## Ag-Cu-Al compound Ag5Cu2Al7 (P-6m2), substitutional Si impurity at the Al site (site 1 of 4), 14.3% Si doping
SCAN results
remark: doubtful: the cells may differ in a second way, such as a distortion that only some of them made, so their differences needn't come from the stated change
density of states within about 0.4 eV of the Fermi level: 0.240 states/eV per atom

## calcium iridium indium germanide Ca2Ir4InGe3 (P-4m2), substitutional As impurity at the Ge site (4-fold site), 16.7% As doping
r2SCAN meta-GGA results
density of states within about 0.4 eV of the Fermi level: 0.418 states/eV per atom

## Hf-Zr-Ir compound HfZrIr6 (P4/mmm), substitutional Ti impurity at the Zr site, 1 out of 4
HISS results
density of states within about 0.4 eV of the Fermi level: 0.441 states/eV per atom

## Ta-Nb-Mo compound Ta2NbMo8 (C2/m)
r2SCAN meta-GGA results
density of states within about 0.4 eV of the Fermi level: 0.498 states/eV per atom

## Sc3HfC2S2 (P3m1), neutral Hf-on-S antisite (next to 3 Hf and 3 Sc), 32-atom cell
DFT (PBEsol) results
density of states within about 0.4 eV of the Fermi level: 0.302 states/eV per atom

## La-Rh-Ga compound La3Rh2Ga3 (P-62m)
vdW-DF3-opt1 results
density of states within about 0.4 eV of the Fermi level: 0.782 states/eV per atom

## Cu-Zn compound Cu7Zn (Fm-3m), neutral C in an interstitial position, 32 atoms per supercell
r2SCAN meta-GGA results
density of states within about 0.4 eV of the Fermi level: 0.285 states/eV per atom

## NaCoCaBaN (Imma)
HSE06 hybrid DFT results
density of states within about 0.4 eV of the Fermi level: 0.438 states/eV per atom

## Ni-Ag-Cu compound NiAgCu6 (Pm)
r2SCAN+rVV10 results
density of states within about 0.4 eV of the Fermi level: 0.421 states/eV per atom

## AuAs2OF11 (P1), pair in the middle configuration
rVV10 results
density of states within about 0.4 eV of the Fermi level: 0.052 states/eV per atom
interaction energy of the pair (negative for attraction): -0.028 eV

## Ni6In2N (P4/mmm)
HSE06 hybrid DFT results
density of states within about 0.4 eV of the Fermi level: 0.413 states/eV per atom

## La-Y-Ni-Ga compound LaYNi4Ga2 (P-6m2), neutral Ga interstitial, 32 atoms per supercell
DFT-LDA results
density of states within about 0.4 eV of the Fermi level: 0.681 states/eV per atom